Formula; Space group; Case; Theory; Remark; Result; measured
CaNi2Ge2; I4/mmm; (100) surface, 4.0 Å film; DFT (PBE); -; computed band gap 0.00 eV; -
HgZnSe₂; P3m1; -; Stillinger-Weber (force field); -; volume 25.3 Å³ per atom; -
NiPd; -; (110)-oriented film, ~8 Å slab cut parallel to {100} of the cubic parent structure, with Au occupying the outermost Ni sites; r2SCAN meta-GGA; -; work function 5.20 eV; -
half-Heusler TiPtGe; -; -; r2SCAN meta-GGA; -; birefringence (extraordinary less ordinary index) 0.000; -
CoWP; Pnma; (010) surface, 7.5 Å film; DFT (PBE); -; surface energy 2.50 J/m²; -
L12 ZnPt₃ (111); -; film thickness 4.5 Å; RPBE; doubtful: it includes the strain energy of another functional's geometry; surface energy 1.24 J/m²; -
YRu₂Si₂; I4/mmm; Hf on the Y site (Hf_Y), sublattice concentration 1/5; r2SCAN+SOC; -; density of states within about 0.4 eV of the Fermi level 0.424 states/eV per atom; -
In₂Ga₂Sb₃P; Fmm2; -; SCAN; doubtful: it includes the strain energy of another functional's geometry; energy of mixing from InGaSb2 and InGaP2 in the P-4m2 structure 27.07 meV/atom; -
chalcopyrite CdSiAs2; I-42d; (110) surface, 8.5 Å film; HSE06@PBE; -; computed smallest direct gap 1.476 eV; bulk CdSiAs2 (I-42d): band gap 1.52 eV
InGaSe2; Pmn21; -; DFT (PBEsol); doubtful; static dielectric constant 22.3; -
2H-gallium(III) phosphide (101̄0); -; film thickness 10.1 Å; HSE06@PBE; -; ionization potential 5.70 eV; GaP (F-43m): ionisation energy 5.86 eV
Ta₂NbC₂Si (110); I4mm; film thickness 4.4 Å; DFT (PBE); -; work function 4.26 eV; -
Mg₆AlB₃S₁₂; Pm; -; PBE0; -; computed band gap 3.86 eV; -
ZnFeTe₂ (112̄0); P3̄m1; film thickness 10.4 Å; PET-OMat-S (machine-learned potential); -; surface energy 0.35 J/m²; -
ZrVAl6; P4/mmm; -; PBE+rVV10L; -; "density of states within about 0.4 eV of the Fermi level 0.570 states/eV per atom; spin polarisation near the Fermi level 24.62 %; largest spin moment on one atom 1.359 μB"; -
ThCr2Si2-type ScCo₂Si₂ (100); -; film thickness 5.6 Å; DFT (PBEsol); -; "mean distance to the nearest neighbour 2.328 Å; distance between the film's outermost nuclei 3.933 Å; shortest distance between two atoms 2.176 Å"; -